First-principles data

## initially adsorbate-free Mo(110) slab with F added at an areal density of 1.2 nm⁻², recoil ejection of MoF from the surface, MoF with its shared ligands kicked outward normal to the surface, its Mo bonded to 10 surface Mo atoms and its F atoms making 2 bonds to surface Mo, Mo 1.48 Å under the uppermost atom, 0.84 nm², 0 K, one run at 9.008 eV recoil
r²SCAN molecular dynamics results
gain in potential energy (at 144.28 fs): 7.51 eV
gain in potential energy (at 185.59 fs): 7.42 eV
gain in potential energy (at 240.6 fs): 7.62 eV

## ordered In₀.₅Ga₀.₅As, Ga primary knock-on atom (PKA), CuAu-type ordered zincblende, As_4 first-neighbour shell, 144 atoms, T = 0 K, direction [-0.41 -1 -0.02] at 41° to the closest bond, passing 1.3 Å from the As atom 4.7 Å ahead
r²SCAN molecular dynamics results
farthest excursion of the struck atom (after a recoil of 6.91 eV): 2.43 Å
farthest excursion of the struck atom (after a recoil of 8.29 eV): 2.68 Å
farthest excursion of the struck atom (after a recoil of 9.95 eV): 2.86 Å
farthest excursion of the struck atom (after a recoil of 11.9 eV): 3.16 Å
farthest excursion of the struck atom (after a recoil of 14.3 eV): 3.61 Å
farthest excursion of the struck atom (after a recoil of 17.2 eV): 3.73 Å

## a 2-atom In cluster on α-cristobalite SiO2(101) with 2.4 OSiMe3 and 2.4 OH per nm², unreacted with the surface
rev-vdW-DF2 results
remark: the same calculation in r2SCAN+rVV10 missed its lab check; may include a change of the surface itself; an atom lies within the surface; the flat form isn't level
energy of the heaped or upright form less the flat-lying form: 0.02 eV

## NiSi(010) surface step CH₂CO(ad) → CH₂C(ad) + O(ad) (Ni/Si-terminated, cell edges b < a < c)
RPBE//rev-vdW-DF2 results
activation barrier from the adsorbed reactant: 1.47 eV
energy of the transition state relative to the gas-phase reactant: -0.17 eV

## AlAs(110) (clean surface), band of the rock of CH3 bonded to C (the 2nd highest in wavenumber of 3 such; 2 modes per cell) at the reacting site after the step AsH2C(CH3)3(g) → AsHC(CH3)3* + H* (at two bonded surface atoms (bare Al and bare As)), A_cell = 1.4 nm²
rev-vdW-DF2 results
remark: not checked against measurements; the product may have lower forms
infrared intensity (per cell, field normal to the surface): 1.0 km/mol

## dissociation step *RhCl(CO)₂ → *RhCl(CO) + *CO on the (100) facet of Rh
rev-vdW-DF2 results
remark: this method missed its lab check; it probably has a faster way to split
activation barrier from the adsorbed reactant: 0.05 eV
energy of the transition state relative to the gas-phase reactant: -3.97 eV

## dissociation of adsorbed AlCl₃ into adsorbed AlCl₂ and Cl on the I-covered, Al-terminated Al₃Ta(110) surface (5.7 I nm⁻²), lateral cell area: 1.4 nm²
rev-vdW-DF2 results
remark: this method missed its lab check on clean surfaces' barriers
activation barrier from the adsorbed reactant: 0.57 eV

## F-43m BAs containing 5.7×10²⁰ cm⁻³ of Sn_B defects (1.56% of B sites), periodic charge-neutral doping, pristine r2SCAN lattice constants, SOC not included
HSE06 on r²SCAN geometries results
remark: this method missed its lab check
calculated change in the band gap on doping (between the host-like band edges): -0.076 eV

## FeF₃(01-12), fivefold site, reaction Fe(CH3)* + F* + CH4(g) → Fe(CH3)2* + HF(g) at a top Fe atom (originally bonded to 5 F), A = 1.33 nm² per surface cell
r²SCAN+rVV10 results
remark: not checked against measurements; a state may be metastable; its electronic state is in doubt
reaction energy of the ligand's uptake: 2.07 eV

## Si(100)-(2×1), with one H on each dimer atom, band of the Si-B stretch of BH bonded to B and Si (mixed with the motion of the slab's own bonds; one mode per cell) at the reacting site after the step Si-H* + B2H6 → Si-B2H5* + H2, 1.2 nm² cell
DFT-PBEsol results
remark: the product may have lower forms
mean length of the stretching bonds: 2.015 Å

## clean Ti(0001) single-crystal surface, ordered monolayer of the phosphonic acid C10H6F17O3P (R-PO(OH)2 → RPO3H* + ½ H2, R = 1H,1H,2H,2H-perfluorodecyl), Γ = 3.37 molecules nm⁻², 1/cell
rev-vdW-DF2 results
remark: not checked against measurements; r2SCAN+rVV10's magnetism here may be an artefact; a packing with broken molecules is lower, so the layer may not last; without spin, though the layer may be magnetic
reaction energy per molecule (from the uncoated surface and the gas, negative if favourable): -4.65 eV
reaction energy per area (from the uncoated surface and the gas, negative if favourable): -15.6 eV/nm²

## metal-ferroelectric-metal stack of (111)-oriented Pca2_1 Hf₀.₅Zr₀.₅O₂ and Pt(111) electrodes at zero bias, 6 cation planes thick, ordered alloy, fcc Pt strained to fit the film, abrupt single-domain model, polarization counted from cubic fluorite, with 1/2 H added for each outermost cation at its top interface
RPBE on r²SCAN+rVV10 geometries results
remark: not checked against measurements; an electrode reconstructed; such voltages were far off in lab checks, mostly with the wrong sign
built-in voltage (top electron barrier minus bottom, at zero displacement field): -0.23 V

## V_P near the interface of Al₂O₃ with the In-terminated (001) face of InP, 2.0 Å into the InP from interface 1, its upper cation-terminated (001) face against Al₂O₃
DFT-r2SCAN results
remark: one site in one model; one charge is only metastable; includes a wider rearrangement of the stack; the same calculation in HSE06 missed its lab check
transition level above valence band of InP (+3/+1): -0.33 eV
transition level above valence band of InP (+2/+1): -0.90 eV

## the reaction Ru(cymene)(chd)* → Ru(cyclo[CH2CHCHCHCHCH])(cymene)* + H* on Ru(10-15) precovered with 0.6 cymene per nm², 1.69 nm² cell, chd: 1,3-cyclohexadiene, cymene: p-cymene
optB88-vdW//rev-vdW-DF2 results
remark: the same calculation in rev-vdW-DF2 missed its lab check on clean surfaces' barriers; an adsorbate's ring lies on the surface, and has nearly left its metal; it may split as it lands; the barrier may be far too high, as the path may not begin at the reactant's lowest pose; the layer rearranges into a higher form than its reference, and a lower one may exist; the search may have missed a lower arrangement of the layer
activation barrier from the adsorbed reactant: 0.66 eV

## zinc segregated at the Ru(0001)∥O-terminated α-quartz SiO₂(0001) coincidence interface, areal solute density 1/0.82 nm⁻², commensurate 13:4 surface cells, θ = 13.9°, ε(SiO₂) = -0.9%, -0.9%
DFT-r2SCAN results
remark: this method missed its lab check; an idealized interface, with no sites tried inside the SiO2; may depend strongly on the coverage; the fracture surfaces are metastable; the bare oxygen-rich face may have a lower form
Rice-Wang change in the work of separation per solute atom (negative if embrittling) (solute on the Ru fracture surface): -0.06 eV
change in the work of separation per area (solute on the Ru fracture surface): -0.01 J/m²

## clean (110) face of GaP, neutral Ge atom on Ga's site, lateral cell area of 1.25 nm²
r²SCAN+rVV10 results
Bader charge of the Ge atom (in the top atomic layer): 0.56 e
Bader charge of the Ge atom (in the second atomic layer): 0.74 e
Bader charge of the Ge atom (in the third atomic layer): 0.74 e
Bader charge of the Ge atom (in the fourth atomic layer): 0.76 e
Bader charge of the Ge atom (in the sixth atomic layer): 0.71 e

## wurtzite AlN (P63mc), B on Al's site next to Zr on Al's site, charge -1, spin 1, about Cs symmetry, nucleus: Al with 4 N at 1.90 to 1.91 Å, 2.97 Å from the atom with the most spin, mean of 2 alike
DD-PBE0 on HSE06 geometries results
remark: sensitive to the k-mesh
quadrupole coupling eQVzz/h of ²⁷Al: 3.92 MHz
net spin on the atom (in its Voronoi cell): 0.112 electrons

## a-GaZnO (Ga:Zn = 1:1), quenched structure 3, no defects
r²SCAN ΔSCF results
remark: such values missed their lab check; a learned potential made the glass
change in the mean binding-energy difference O 1s less Ga 2p (relative to crystalline β-Ga2O3): 0.00 eV
change in the mean binding-energy difference O 1s less Zn 2p (relative to crystalline ZnO): 0.03 eV

## chlorinated monoclinic HfO2(-111), with 9.2 Cl per nm², reaction Hf(dmae)3* + Cl* → Hf vacancy + HfCl(dmae)3(g) (dmae = 2-dimethylaminoethoxide) at a top Hf atom (originally bonded to 4 O and 3 Cl), 1.31 nm² cell
HSE06-D3(BJ)//r²SCAN+rVV10 results
remark: not checked against measurements; includes the strain of a crowded layer; may include a rearrangement of the surface
desorption energy of the etch product: 2.77 eV

## tetragonal SrTiO3 (I4/mcm), Os on Ti's site, charge 0, spin 1, about C1 symmetry, nucleus: O with 1 Os at 1.93 Å, 1 Ti at 2.04 Å and 2 Sr at 2.68 Å, 1.93 Å from the atom with the most spin
DD-PBE0 on HSE06 geometries results
remark: some of the distortion may be the host's own
isotropic ¹⁷O hyperfine coupling a: -3.69 MHz
axial ¹⁷O hyperfine coupling b (A∥ = a + 2b): 6.90 MHz
quadrupole coupling eQVzz/h of ¹⁷O: -3.29 MHz
net spin on the atom (in its Voronoi cell): 0.177 electrons

## F-43m InP containing 6.1×10²⁰ cm⁻³ of N_P defects (3.12% of P sites), periodic impurity array (q = 0), undoped r2SCAN+rVV10 latt. params., w/o SOC
TASK on r²SCAN geometries results
remark: not checked against measurements
shift on doping of the lowest level into which the conduction band edge splits: -0.523 eV
spectral weight of the lowest level into which the conduction band edge splits: 61 %
shift on doping of the second-lowest level into which the conduction band edge splits: 0.351 eV
spectral weight of the second-lowest level into which the conduction band edge splits: 32 %

## 3C-SiC(001) 2×1 covered by H, reaction NH3(g) + H* → NH2* + H2(g) (exchange with a surface group; the two bonds swap partners) at a surface Si atom, lateral cell area of 1.52 nm²
transition-state theory on rev-vdW-DF2//r²SCAN+rVV10 results
remark: not checked against measurements
log10 of the rate of crossing the barrier in s⁻¹ (from the gas at 1 Torr, per free site, 1100 °C): -3.0
log10 of the rate of crossing the barrier in s⁻¹ (from the gas at 1 Torr, per free site, 1350 °C): -2.1
log10 of the rate of crossing the barrier in s⁻¹ (from the gas at 1 Torr, per free site, 1600 °C): -1.5

## the gas-phase protolysis Rh(EtCp)(CO)2 + HBr → RhBr(CO)2 + EtCpH, EtCpH: 1-ethylcyclopentadiene
transition-state theory with Eckart tunneling on ωB97M-V//ωB97X-D3(BJ) results
remark: this method missed its lab check on rates
log10 of the reaction probability per collision (100 °C, high-pressure limit): -16.0
log10 of the reaction probability per collision (200 °C, high-pressure limit): -13.6
log10 of the reaction probability per collision (300 °C, high-pressure limit): -12.0
log10 of the reaction probability per collision (400 °C, high-pressure limit): -10.8

## beta-trisilicon tetranitride, Hf_Si–V_N, charge -2, spin 1/2, on the N site with 3 Si at a mean 1.74 Å, about Cs symmetry, nucleus: Si with 4 N at 1.71 to 1.75 Å, 5.2 Å from the atom with the most spin, mean of 2 alike
DD-PBE0 on HSE06 geometries results
remark: the isotropic part lacks core polarization
isotropic ²⁹Si hyperfine coupling a: -4.93 MHz
axial ²⁹Si hyperfine coupling b (A∥ = a + 2b): -0.42 MHz